{"formula": "Ru substituting for Sc at the Σ11 (113)[1-10] symmetric tilt grain boundary in L12 Al3Sc", "case": "0.9 solute atoms per nm²", "xc": "GGA-PBEsol", "remark": "not checked against measurements", "segregation energy relative to the equivalent site in bulk Al3Sc (negative if bound), most stable site [eV]": -1.07}
{"formula": "Cu(hfac)(cod) adsorbed on Al-terminated θ-CuAl2(001) precovered with 13.7 H per nm²", "case": "1.83 nm² cell, cod: 1,5-cyclooctadiene, hfac: hexafluoroacetylacetonate", "xc": "rev-vdW-DF2", "remark": "the surface itself rearranges; the layer rearranges into a higher form than its reference, and a lower one may exist; an adsorbed state may be short-lived; it may split as it lands; may include a further rebuilding of the surface", "change in work function due to adsorption [eV]": -0.85, "highest unscaled harmonic adsorbate frequency ω_max [cm⁻¹]": 3091}
{"formula": "Cu", "sg": "Fm-3m", "case": "ordered alloy with Cd on 1 of 16 Cu sites, neutral Cu15Cd cell of symmetry Im-3m", "xc": "GGA-PBEsol", "mean a-axis lattice parameter in terms of the host cell [Å]": 3.615}
{"formula": "Pd at the coincidence interface of Ru(0001) with bcc Ta(110)", "case": "one solute atom per 0.76 nm², matched at 6:5 surface cells, rotated by 19.5°, Ta strained by 0.2% and -1.8%", "xc": "RPBE", "remark": "the same calculation in r2SCAN missed its lab check; an idealized interface, with no sites tried inside the Ta; the conductor would break within itself first", "Rice-Wang embrittlement energy per solute atom, signed negative for embrittlers and positive for cohesion enhancers, solute ending up on the Ta fracture surface [eV]": -1.38}
{"formula": "monoclinic HfO2", "sg": "P2_1/c", "case": "substitutional La impurity at the Hf site neighboring a substitutional C impurity at the O site (La_{Hf}–C_{O}), charge 0, spin 1/2, on the O site with 4 Hf at a mean 2.20 Å, about C1 symmetry, nucleus: Hf with 6 O at 2.02 to 2.21 Å and 1 C at 2.49 Å, 2.49 Å from the atom with the most spin", "xc": "PBEsol on HSE06 geometries", "spin density integrated over the atom's Voronoi cell [electrons]": 0.058}
{"formula": "GaP:Cd (F-43m, N_Cd = 7.7×10²⁰ cm⁻³, 3.12% of Ga sites)", "case": "periodic array of neutral dopants, at the undoped r2SCAN lattice, no spin-orbit coupling", "xc": "r²SCAN", "remark": "not checked against measurements", "carrier group velocity at the Fermi surface divided by that of the pristine host band, corrected for the array's zone folding": 0.96, "Bloch character of the unfolded band at the Fermi energy [%]": 83, "proportion of the band's wavefunction weight on Cd sites at E = E_F [%]": 4.5, "pre-doping band weight on the replaced atom at E_F [%]": 0.8}
{"formula": "uncovered (10-10) surface of hexagonal wurtzite-type ZnO", "case": "ordered monolayer of the phosphonic acid C10H6F17O3P (R-PO(OH)2 → RPO3H* + H*, R = 1H,1H,2H,2H-perfluorodecyl, H* on a surface anion), 1.99 molecules per nm², 1 per cell", "xc": "rev-vdW-DF2", "remark": "this kind of calculation missed its lab check; such changes were mostly too negative", "coating-induced vacuum level shift without band bending [eV]": 0.47}
{"formula": "second transition state in the aqueous cleavage of the Si-C bond of SiF3-CH=CH2 (a cluster model of a low-k film, as made or after a plasma) by acid hydrolysis with H3O⁺", "case": "3 further explicit waters, etchant at 1 mol/L, associative path; at this point: Si-O forms, Si-C breaks and 2 H transfers", "xc": "B3LYP-D4/C-PCM", "distance between the central Si and the leaving C [Å]": 1.963, "imag. freq. (abs. value) [cm⁻¹]": 876, "length of the forming Si–O bond [Å]": 3.294, "attack angle relative to the bond to the leaving group [degrees]": 54}
{"formula": "gaseous IrOCl4", "case": "name: tetrachlorooxoiridium", "xc": "binary-encounter-Bethe (BEB) theory on G0W0 levels//ωB97X-D3(BJ)", "remark": "not checked against measurements", "peak electron-impact TICS [Å²]": 20.1, "incident electron energy at maximum ionization cross section [eV]": 74}
{"formula": "cubic Ni3Si", "sg": "Pm-3m", "case": "Br trapped at a vacancy of Ni, Br next to 11 Ni and 1 Si, one Si atom moved from its own site to a site of Ni, including the vacancy's formation, Br taken from Br2 gas, removed Ni referred to the pure element", "xc": "r²SCAN", "remark": "not checked against measurements", "dissolution energy neglecting zero-point vibrations [eV]": 4.80, "E_sol (with ZPE) [eV]": 4.81}
{"formula": "near-interfacial oxygen vacancy in the HfSiO4/Si(001) system", "case": "5.6 Å into the amorphous HfSiO4 from interface 1, the upper (001) face of Si against HfSiO4, at a site bonded to 1 Hf + 1 Si", "xc": "HISS", "remark": "one site in one model; not converged with the cell's size; a lower structure may be missing; the same calculation in HSE06 missed its lab check", "U_eff (q = +1) [eV]": -0.22}
{"formula": "Mo(PF3)6* dissociation into Mo(PF3)5* and PF3* on H-precovered Mo(110) (4.6 H/nm²)", "case": "1.75 nm² cell", "xc": "harmonic transition-state theory on rev-vdW-DF2", "remark": "this method missed its lab check on clean surfaces' barriers; any barrier to entering the layer is left out; only an estimate, as no saddle converged; may be too fast, as any rise to the separated fragments isn't counted", "log10 of the probability of reaction per impinging gas molecule at 300 °C, provided the layer does not block it": -2.4}
{"formula": "short-circuited Ru(0001)/HfO2(111)/Ru(0001) capacitor with a polar Pca2_1 film", "case": "6 cation planes thick, hcp Ru strained to fit the film, abrupt single-domain model, polarization counted from cubic fluorite, with 1/2 H added for each outermost cation at its top interface, polarized away from the top interface", "xc": "PBEsol with a finer k-mesh on r2SCAN+rVV10 geometries", "remark": "not checked against measurements; includes any change in the interface's reconstruction", "interface hydrogenation energy with respect to the stoichiometric interface and H2 at 0 K, with no corrections applied [eV per H added]": -0.36}
{"formula": "surface reaction CH3CH(CH3)OH(ads) → CH3CH(CH3)O(ads) + H(ads) on Rh(111) precovered with 1.9 ethylcyclopentadienyl groups per nm²", "case": "1.57 nm² cell", "xc": "r2SCAN+rVV10//rev-vdW-DF2", "remark": "the same calculation in rev-vdW-DF2 missed its lab check on clean surfaces' barriers; any barrier to entering the layer is left out; the slab's lower magnetic state isn't used", "transition-state energy referenced to the vapor-phase reactant [eV]": -0.15}
{"formula": "SiH4(a) → SiH3(a) + H(a) on Si-terminated TaSi2(10-12) predosed to a coverage of 9.2 Cl atoms/nm²", "case": "1.53 nm² cell", "xc": "r2SCAN+rVV10//rev-vdW-DF2", "remark": "the same calculation in rev-vdW-DF2 missed its lab check on clean surfaces' barriers; the layer has a lower arrangement that the search missed; the surface itself rearranges; the layer rearranges into a higher form than its reference, and a lower one may exist; may include a further rebuilding of the surface; the layer is metastable; it binds differently on the clean surface", "transition-state destabilisation relative to the clean surface, both energies referenced to the gas (positive = less stable) [eV]": 1.59}
{"formula": "Re single atom + V_S(top) in free-standing 1H-NbS2 monolayer", "case": "at the transition state for passing through", "xc": "rev-vdW-DF2", "E_def of the sheet [eV]": 3.52}
{"formula": "cubic Sc2O3", "sg": "Ia-3", "case": "substitutional Fe impurity at the Sc site (Fe_{Sc}), on the 8a site with 6 O neighbours at a mean 2.12 Å", "xc": "r2SCAN with HSE06 band edges", "remark": "less sure for a partly filled d or f shell; the host's gap may be too narrow; this method missed its lab check", "acceptor ionization energy (0/1-) [eV]": 3.64, "(0/1-) acceptor level below the conduction band [eV]": 2.05}
{"formula": "Pca2₁ Hf0.5Zr0.5O2 with 12.5% Ho on cation sites, compensated by vacancies on 3.12% of O sites", "case": "stress-free, one quasi-random Hf14Zr14Ho4O62 cell, uniform polarization reversal with oxygen crossing the cation planes, through Pbcm", "xc": "r2SCAN+rVV10", "remark": "this method missed its lab check; real films switch at far lower fields", "intrinsic coercive field from max. dE/dP along the path, forward switching [MV/cm]": 21.2, "intrinsic E_c from the steepest slope of the path (backward) [MV/cm]": 29.4}
{"formula": "a-In-Zn-O (cation ratio In:Zn = 2:1)", "case": "O atom (bonded to 3 In and 1 Zn at 2.11 to 2.26 Å), defect-free, quenched sample 7", "xc": "HSE06 on r2SCAN geometries", "remark": "such values missed their lab check; a learned potential made the glass", "C_Q(¹⁷O) [MHz]": 2.85}
{"formula": "WO3 with an amorphous structure", "case": "reaction W-O + H2S → W-SH + H-O of one molecule with one W-O bond, at one 1.7 Å bond picked for a low product, with the attacked W bonded to 4 O, and the leaving O to 1 W", "xc": "rev-vdW-DF2 on r2SCAN+rVV10 geometries", "remark": "barely checked against measurements; a learned potential made the glass; other bonds change too; its cells are open ones, with large voids; probably about 0.2 eV too low, to judge by coupled cluster on molecules; the search is unsure in glasses with a metal; the attacked bond doesn't fully break", "barrier height from the molecule's lowest-energy configuration adjacent to the bond [eV]": 0.70}
{"formula": "(0001) face of beta-Si3N4 bearing 6.0 fluorine atoms and 6.0 NH groups per square nanometer", "case": "etch step (*N)2SiF2 + CF4(g) → (*N)SiF3 + *N(CF3) (CF4 breaking the Si-N back bond; once the site has reacted with 1 HF; the site also has a dative bond to *NH2), 1.50 nm² cell", "xc": "RPBE//r2SCAN+rVV10", "remark": "not checked against measurements", "reactant adsorption energy (negative if bound) [eV]": 0.18, "ΔE (separated reactants → product) [eV]": 1.58}
{"formula": "wurtzite GaN", "sg": "P63mc", "case": "Be on Ga's site next to P on N's site, charge 0, spin 1/2, about Cs symmetry, nucleus: N with 1 Be at 1.73 Å and 3 Ga at 1.96 to 1.97 Å, 2.99 Å from the atom with the most spin, mean of 2 alike", "xc": "PBEsol on HSE06 geometries", "isotropic ¹⁴N hfcc [MHz]": 7.87, "dipolar hyperfine coupling T of ¹⁴N (A∥ = A_iso + 2T) [MHz]": 3.74, "C_Q(¹⁴N) [MHz]": -0.97, "spin density integrated over the atom's Voronoi cell [electrons]": 0.074}
{"formula": "WF6 on clean α-Al2O3(1-102)", "case": "coverage 0.82 per nm², intact", "xc": "RPBE-D3//r2SCAN+rVV10", "remark": "not checked against measurements; partly dissociated, with a bond stretched by over 18%; a bond of the surface opens", "adsorption energy E_ads (negative = exothermic) [eV]": -2.36}
{"formula": "MoO2Br2* + SiCl3* → MoO2Br* + SiBrCl3* on Mo5Si3(110) (Si termination)", "xc": "r2SCAN+rVV10//rev-vdW-DF2", "remark": "the same calculation in rev-vdW-DF2 missed its lab check; only an estimate, as no saddle converged", "activation barrier with respect to the separately adsorbed reactants [eV]": 1.48}